Zr2Rh3Au [P-3m1], 197Au Mössbauer spectrum
functional: r2SCAN
Au quadrupole splitting: -0.65 mm/s
main component Vzz of the EFG tensor at Au: -6.10 ×10²¹ V/m²
ηQ(Au): 0.00

La3AuN [Cmcm], 197Au Mössbauer spectrum
functional: r²SCAN+rVV10
Au quadrupole splitting: 2.38 mm/s
main component Vzz of the EFG tensor at Au: 21.9 ×10²¹ V/m²
ηQ(Au): 0.36

Au2 Cs4 H1 Rb1 [C2/m], 197Au Mössbauer spectrum
functional: r2SCAN
Au quadrupole splitting: -0.54 mm/s
main component Vzz of the EFG tensor at Au: -5.08 ×10²¹ V/m²
ηQ(Au): 0.11

Au1 Rh1 Sb6 [C2/m], 197Au Mössbauer spectrum
functional: r²SCAN+rVV10
Au quadrupole splitting: 0.23 mm/s
main component Vzz of the EFG tensor at Au: 2.10 ×10²¹ V/m²
ηQ(Au): 0.46